Simulation summary

At the HSE06 on r²SCAN geometries level, an O atom (bonded to 1 Ga and 2 Zn at 1.81 to 1.92 Å) (the higher in coupling of 2 such) in low-density a-InGaZnO4 (ρ = 4.75 g/cm³) (defect-free, quenched sample 4) (remark: such values missed their lab check; a learned potential made the glass) shows a quadrupole coupling C_Q of ¹⁷O of 4.99 MHz.
At the r²SCAN+rVV10 level, HfO2 with the monoclinic P21/c structure, La acceptors on 6.25% of the cation sublattice, O-site vacancies (1.56%) providing charge compensation (clamped to the polar phase's (111) plane at +2% biaxial strain, in its own lowest orientation, one quasi-random Hf30La2O63 cell) shows an effective coordination number of La of 6.1, a mean bond length of La of 2.368 Å, an effective coordination number of Hf of 6.6, a mean bond length of Hf of 2.124 Å, an effective coordination number of O of 3.3 and a mean bond length of O of 2.127 Å.
According to DD-r²SCAN, a pair made of a Cl atom occupying a C lattice site and F at an interstitial site in 4H-SiC (in its lowest form at each charge) (remark: not checked against measurements) has a lowest principal value of the elastic dipole (positive if it expands the crystal) (charge 0) of 23.9 eV, a middle principal value of the elastic dipole (positive if it expands the crystal) (charge 0) of 29.3 eV and a highest principal value of the elastic dipole (positive if it expands the crystal) (charge 0) of 34.2 eV.
At the rev-vdW-DF2 level, BN on the Co/Si-terminated (100) surface of CoSi shows a net Bader charge on the adsorbate of -1.15 e, a work function change on adsorption (one adsorbate per 1.17 nm²) of 0.22 eV and a highest harmonic wavenumber of the adsorbate of 1235 cm-1.
At the DFT (r2SCAN) level, H bound to the Hf vacancy in C1 Hf1 [#225] (H next to 5 Hf, host C displaced off the lattice sites) shows a vibrational energy ħω of H in the fixed host (lowest of three modes) of 85 meV, a vibrational energy ħω of H in the fixed host (middle of three modes) of 88 meV and a vibrational energy ħω of H in the fixed host (highest of three modes) of 133 meV.
At the hybrid DFT (HSE06) level, fcc PdH (r2SCAN structure) (remark: the lattice has imaginary phonons at 295 K in one or more functionals) shows a ballistic conductance per area (across the (001) plane) of 0.830 ×10¹⁵ S/m², a ballistic conductance per area (across the (110) plane) of 0.842 ×10¹⁵ S/m² and a ballistic conductance per area (across the (111) plane) of 0.825 ×10¹⁵ S/m².
At the ωB97M-V//ωB97X-D3(BJ) level, the gas-phase dissociation RuCpCl(CO)⁻ → RuCpCl⁻ + CO (remark: not checked against measurements; far from the other functionals; a ground state's spin is unsure) shows a dissociation energy at 0 K of 2.23 eV.
At the r²SCAN+rVV10 level, Cl2 adsorbed on hydroxylated α-Al2O3(0001), with 15.3 bridging OH per nm² (coverage 0.73 per nm², intact) shows a shortest bond from adsorbate Cl to surface O of 2.29 Å, a shortest hydrogen bond (O-H···Cl, from the surface's H to the acceptor) of 2.57 Å and a largest change in Cl-Cl bond length on adsorption of 0.098 Å.
At the HSE06 on r²SCAN geometries level, 1/2[1-10](111) slip in As1 In1 [#216] (in the shuffle set, under 3% tensile strain along the plane's normal, counting the work against that constant stress) (remark: not checked against measurements; the cell has little or no gap) shows a unstable stacking fault energy (also relaxed sideways) of 859 mJ/m².
According to scalar-relativistic CCSD(T), an isolated neutral Mg–Sr atom pair (lowest electronic state found, relative to the separate atoms) (remark: not checked against measurements; less sure, as one determinant describes the pair poorly) has an interaction energy (2 Å apart) of 6.028 eV.
At the HISS level, H at an interstitial site in baddeleyite (ZrO2) (net spin 0 μB at charge +1 and 1 μB at charge 0) (remark: one charge is never the lowest (negative U); such values missed their lab check) shows a relaxation energy (charge +1, from the geometry of charge 0) of 0.98 eV, a Huang Rhys factor (charge +1, from the geometry of charge 0) of 18, an effective phonon energy (charge +1, along the +1/0 configuration coordinate) of 47 meV and an effective phonon energy (charge 0, along the +1/0 configuration coordinate) of 43 meV.
At the rev-vdW-DF2 level, the reaction Ru(cod)(CO)3* → Ru(cod)(CO)2* + CO* on Ru(0001) (cod: 1,5-cyclooctadiene) (remark: this method puts whole depositions too far uphill; a ligand is bound by another atom than usual) shows a reaction energy (each species adsorbed separately) of -0.42 eV.
According to B3LYP-D4/C-PCM with 12 explicit outer waters, aqueous [Cu(C2H8N2)(OH)(H2O)2]⁺ (square pyramidal, doublet, ligand bound by 2 amine N; ligand, in any protonation state: ethylenediamine) has a mean bond length from Cu to the ligand's amine N of 2.037 Å, a mean bond length from Cu to hydroxide of 1.954 Å, a mean bond length from Cu to water of 2.231 Å, a number of hydrogen bonds donated to the outer waters of 8 and a number of hydrogen bonds accepted from the outer waters of 4.
At the PBEsol + Landauer transport level, the Σ29 (730)[001] symmetric tilt grain boundary in rock-salt TiN (remark: the same calculation in r2SCAN missed its lab check on pure metals' clean boundaries) shows a specific resistance of 1.59 fΩ m², a mean electron reflection probability of 65.7 % and a Landauer conductance per area of 0.4139 ×10¹⁵ S/m².
According to ωB97M-V//r²SCAN+rVV10, the reaction InBr* + F* + SiBr4(g) → InBr2* + SiFBr3(g) at a top In atom (originally bonded to 3 O and 3 F) on fluorinated bixbyite In2O3(111) with 3.4 F/nm² (1.78 nm² cell) (remark: not checked against measurements; a state may be metastable) has a reaction energy of the ligand's uptake of -1.02 eV.
At the ωB97M-V//ωB97X-D3(BJ) level, the gas-phase dissociative electron attachment e⁻ + ZrF(NMe2)2 → ZrF(NMe2)⁻ + NMe2 (remark: not checked against measurements) shows a thermochemical threshold energy at 0 K of 3.30 eV.
According to PBE0-D3(BJ)//ωB97X-D3(BJ), the gas-phase silylation Si(CH3)4 + Si2H6 → CH3Si(CH3)2SiH3 + SiH3CH3 (remark: not checked against measurements) has a reaction enthalpy at 298 K of 7.4 kJ/mol.
According to hybrid DFT (HSE06), Ag on Si's site in diamond cubic Si [Fd-3m] (net spin 1 μB at charge 0 and 2 μB at charge -1) (remark: the spin is unsure; such barriers missed their lab check, and real ones can be far lower) has a Marcus capture barrier (electron capture at charge 0) of 0.36 eV.
According to a collision-limit estimate on ωB97M(2)//PBE0-D3(BJ), the gas-phase reaction W(CO)5(CNMe) → W(CO)4(CNMe) + CO (CNMe: methyl isocyanide) (remark: not checked against measurements) has a log10 of an upper bound on the high-pressure rate constant in s⁻¹ (200 °C) of -1.9, a log10 of an upper bound on the high-pressure rate constant in s⁻¹ (300 °C) of 1.9 and a log10 of an upper bound on the high-pressure rate constant in s⁻¹ (400 °C) of 4.5.
At the ωB97M-V//ωB97X-D3(BJ) level, gaseous GaMe(OiPr)⁻ (anion of: isopropoxo(methyl)gallium) shows a ground-state spin multiplicity of 1.
According to r²SCAN on HSE06 geometries, a P atom occupying an O lattice site in monoclinic HfO2 (charge 0, spin 1/2, on the O site with 3 Hf at a mean 2.08 Å, about C1 symmetry, nucleus: O with 3 Hf at 2.06 to 2.17 Å, 2.59 Å from the atom with the most spin) (remark: this charge is never the stable one; in a test radical the isotropic part was over 25% off the all-electron value) has an isotropic ¹⁷O hyperfine coupling a of -15.1 MHz and an axial ¹⁷O hyperfine coupling b (A∥ = a + 2b) of -6.21 MHz.
At the r²SCAN-D4//ωB97X-D3(BJ) level, the gas-phase dissociative ionization e⁻ + NbCl5(NH3) → NbCl4(NH3)⁺ + Cl + 2 e⁻ (remark: not checked against measurements) shows a thermochemical threshold energy at 0 K of 10.33 eV.
At the RPBE on rescaled r²SCAN geometries level, a freestanding 0.71-nm-thick (111)-oriented thin film of Al3 Sc1 [#221] (3 atomic layers) (remark: not checked against measurements) shows an excess energy over the bulk crystal (0 K) of 0.353 eV/atom and an excess energy per nominal surface area (0 K) of 1.15 J/m².
At the rev-vdW-DF2 level, the band of the antisymmetric N-H stretch of NH2 bonded to Mo (one mode per cell) at the reacting site after the step N-MoCl4* + NH3 → N-MoCl3(NH2)* + HCl (earlier: MoCl5 binds at N-H and loses Cl as HCl; one surface proton had also moved) on β-Si3N4(0001) with 6.0 NH2/nm² and 6.0 NH/nm² (1.5 nm² cell) (remark: not checked against measurements; the product may have lower forms) shows an infrared intensity (per cell, field normal to the surface) of 0.0 km/mol.
According to rev-vdW-DF2//r²SCAN+rVV10, the reaction Y(NMe2)* + 2 F* → Y vacancy + YF2(NMe2)(g) at a top Y atom (originally bonded to 8 F) on (010)-oriented YF3 surface (1.66 nm² cell) (remark: not checked against measurements) has a desorption energy of the etch product of 5.51 eV.
According to ωB97M-V//ωB97X-D3(BJ), the gas-phase dissociative electron attachment e⁻ + ZnMeF → ZnF + CH3⁻ (remark: not checked against measurements) has a thermochemical threshold energy at 0 K of 3.23 eV.
According to CCSD(T)//PBE0-D3(BJ), the gas-phase reaction GeMe3(OMe) → GeMe3 + OMe (remark: not checked against measurements) has a bond dissociation enthalpy at 298 K of 399.1 kJ/mol.
According to DFT (r2SCAN), Ga1 P1 [#216] (in tension along [111], other stresses relaxed) (remark: this method missed its lab check) has an ideal tensile strength (first peak of the true stress) of 16.3 GPa and a ratio of the ideal strength to the Young's modulus of 0.094.
At the r²SCAN+rVV10 level, a C atom (in C8H19MoN2O; bonded to N and 3 C; one of 2 alike) of the adsorbed product of the step O-Mo(NtBu)2(NMe2)* + H2O → O-Mo(NtBu)2(OH)* + HNMe2 (earlier: Mo(NtBu)2(NMe2)2 binds at O-H and loses NMe2 as HNMe2) on (101) surface of α-cristobalite SiO2 with a single-silanol density of 4.9 nm⁻² (coverage 0.61 per nm²) (remark: the product may have lower forms) shows a bond length C-N of 1.45 Å, a bond length C-C of 1.53 Å and a height above the adsorbate-free surface's top heavy atom of 3.2 Å.
At the PBE0-D3(BJ)//ωB97X-D3(BJ) level, gaseous RhCp(NH3) (name: ammine(cyclopentadienyl)rhodium) (remark: not checked against measurements) shows a vertical ionization energy of 5.93 eV and an adiabatic ionization energy of 5.67 eV.
According to DFT (r2SCAN), a Zn atom (bonded to 4 O; 3.86 Å from the defect) at an O vacancy holding two H (charge 0; as two H on metals; the missing O was bonded to 1 Ga and 3 Zn; nearest metals Zn at 2.0 Å, Zn at 2.1 Å, Ga at 2.6 Å, Zn at 2.8 Å and Zn at 3.3 Å) in amorphous 1:3:6 indium-gallium-zinc oxide (remark: such values missed their lab check; a learned potential made the glass; the sign means little, as η is near 1) has a quadrupole coupling C_Q of ⁶⁷Zn of -28.7 MHz and a field-gradient asymmetry η of 0.93.
According to ωB97X-D3(BJ) (ωB97X-V for some structures), the gas-phase reaction MoO2Br2 + SiH(NH2)3 → MoH(O)(OSi(NH2)3)Br2 (second reactant: a molecular model of a hydride on nitride; surface modeled: silicon nitride) (remark: another of the model's groups binds in the highest saddle, which may lie too low) has an activation entropy at 298 K and 1 bar (from separated reactants, singlet path) of -199.1 J/(mol K) and a zero-point contribution to the activation enthalpy (from separated reactants, singlet path) of 7.9 kJ/mol.